Computed values

TiMoCo₃Pt₃ (#115) | DFT-r2SCAN | net spin moment 0.49 μB per atom
SnSi₇C₂ (#8), (001) biaxial strain, ε = +1.6% | GFN1-xTB (tight binding) (remark: doubtful: the gap is so narrow that the bands may be crossed or inverted) | calculated minimum vertical band gap 0.253 eV
BeCN₂ (#122), (001) biaxial strain, ε = -0.75% | GLLB-SC (remark: doubtful: the differences between the cells may be largely numerical noise or rounding) | orientationally averaged effective hole mass (harmonic average) 1.382 mₑ
Co3Ni (P4/mmm) | DFT-PBEsol | DOS within ~0.2 eV of E_F 1.090 states/eV per atom | mean magnitude of the group velocity on the Fermi surface 3.009 10⁵ m/s | spin polarization ratio near the Fermi energy -72.28 % | largest local spin magnetic moment μ_spin 1.650 Bohr magnetons | MAE (positive for easy axis) -0.024 meV atom⁻¹ | E_MCA/V (easy axis positive) -0.369 MJ/m³
CaTiPb2O6 (F-43m) | DFT-PBEsol | formation energy per atom -2.00 eV/atom
Lu₈O₈H₇F (#160), 20 GPa | DFT-HSE06 | cell volume per atom 10.6 Å³/atom
Pb₂Ga₂O₅ (#71) | DFT-PBEsol | m_e* 0.85 mₑ
Ni₃Ag₆InSb (#8) | DFT-HSE06 | cell volume per atom 16.4 Å³/atom